DFT results

## RuTi [Pm-3m], cadmium diffusion via vacancies, substitutional on the Ru site, paired with V_Ru
r2SCAN results
QB(Cd, TS) from Bader charge analysis: -0.72 e
m_Cd at the TS: 0 μ_B
defect relaxation volume in the saddle-point configuration: 8.0 Å³
closest Cd-Ti contact in the saddle-point configuration: 2.73 Å
closest Cd-Ru contact in the saddle-point configuration: 3.02 Å

## CdTe, substitutional tin on the cadmium site, charge 0, atom: Cd with 4 Te at 2.83 to 2.84 Å, 4.7 Å from the defect
r2SCAN results
ground-state partial charge on cadmium from Bader analysis: 0.60 e
change in Cd Bader charge relative to the perfect crystal: 0.00 e

## VN [P-6m2], cadmium diffusion via vacancies, substitutional on the N site, paired with V_N
r2SCAN results
remark: a structure wasn't relaxed in its final electronic state
Bader charge of Cd in the lowest-energy configuration: 0.11 e
μ(Cd) in the lowest-energy state: 0.03 μ_B
ground-state relaxation volume: 15.2 Å³
shortest Cd-N distance in the lowest-energy state: 2.25 Å
shortest Cd-V distance in the lowest-energy state: 2.36 Å

## ZrN [Fm-3m], Cd migration by the vacancy mechanism, on Zr's site, paired with a vacancy of Zr
r2SCAN results
Bader charge of Cd in the lowest-energy configuration: 1.04 e
μ(Cd) in the lowest-energy state: 0 μ_B
ground-state relaxation volume: -1.0 Å³
shortest Cd-N distance in the lowest-energy state: 2.29 Å

## ZrC [Fm-3m], added Cd atom, having taken the site of one C, which it pushed off
r2SCAN results
Cd Bader charge: -0.41 e
μ(Cd): 0 μ_B
defect relaxation volume: 28.3 Å³
d_min(Cd-C): 2.51 Å
d_min(Cd-Zr): 2.61 Å

## MoN [Pnma], cadmium interstitial migration, setting with b shortest and a longest
r2SCAN results
QB(Cd, TS) from Bader charge analysis: 0.74 e
m_Cd at the TS: 0 μ_B
defect relaxation volume in the saddle-point configuration: 34.8 Å³
closest Cd-N contact in the saddle-point configuration: 2.09 Å
closest Cd-Mo contact in the saddle-point configuration: 2.53 Å